First-principles data

We ran r2SCAN on HSE06 geometries on a vacancy–fluorine defect pair (v_La–F_O) in hexagonal La2O3 (charge -3, spin 1/2, on the O site with 4 La at a mean 2.39 Å, about Cs symmetry, nucleus: La with 7 O at 2.37 to 2.80 Å, 3.86 Å from the atom with the most spin) (remark: hardly checked against measurements for such a metal; the orbital term is left out, and may be large; the isotropic part lacks core polarization) and found that its isotropic hyperfine constant a_iso of ¹³⁹La is -6.98 MHz and its anisotropic ¹³⁹La hyperfine coupling constant b (A∥ = a + 2b) is 4.01 MHz.